First-principles data

dimagnesium silicide (space group Fm-3m, cubic), uniaxially strained by -3.6% along [001] by PET-MAD-S 1.6 (machine-learned potential) -> energy difference ΔE with respect to the unstrained lattice 10.82 meV per atom, uniaxial stress (+ tensile, − compressive) -4.594 GPa
orthorhombic barium indium oxide, uniaxially strained by +2.4% along [100] by DFT-PBEsol -> energy difference ΔE with respect to the unstrained lattice 2.573 meV per atom, uniaxial stress (+ tensile, − compressive) 2.069 GPa
AlBNP (space group Pmc2_1, orthorhombic), biaxially strained by +2% in the (001) plane by DFT-r2SCAN -> energy difference ΔE with respect to the unstrained lattice 9.511 meV per atom, average in-plane normal stress (+ tensile, − compressive) 6.408 GPa
LiCd2GaS4 (space group I-42m, tetragonal), biaxially strained by -3% in the (001) plane by DFT (LDA) -> energy difference ΔE with respect to the unstrained lattice 6.550 meV per atom, average in-plane normal stress (+ tensile, − compressive) -1.608 GPa